alpha-quartz silicon(IV) oxide in P3_221, Mg_Si–Ge_Si center, charge -1, spin 1/2, about C1 symmetry | r²SCAN on HSE06 geometries (remark: HSE06, which gave the structure, may spread the hole too far) | net spin on all the Ge atoms: -0.01 electrons | net spin on all the Mg atoms: -0.01 electrons | net spin on all the O atoms: 1.02 electrons | net spin on all the Si atoms: 0.00 electrons
tetragonal germanium(IV) oxide, Ru_Ge defect, charge +1, spin 3/2, about D2h symmetry | r²SCAN on HSE06 geometries | net spin on all the Ge atoms: 0.04 electrons | net spin on all the O atoms: 0.97 electrons | net spin on all the Ru atoms: 1.99 electrons